Computed values

rhombohedral CeNdOsI in R3m by r²SCAN+rVV10 → site moments without the 4f moments of Nd (Ce) 0.20 μB, site moments without the 4f moments of Nd (Os) -0.05 μB